Simulation summary

crystal  system  method  remark  ⁷¹Ga quadrupolar coupling constant C_Q [MHz]
low-density amorphous InGaZnO<sub>4</sub> (4.75 g/cm³)  Ga atom (bonded to 4 O; 3.83 Å from the defect) at interstitial H (charge -1; as a hydroxyl; nearest metals Ga at 2.4 Å, In at 2.5 Å, Zn at 2.7 Å, In at 2.9 Å and In at 3.0 Å)  HSE06 on r2SCAN geometries  such values missed their lab check; a learned potential made the glass; metals trap two of the electrons, and in HSE06 such forms are almost never as stable as charge +1; the sign means little, as η is near 1  13.3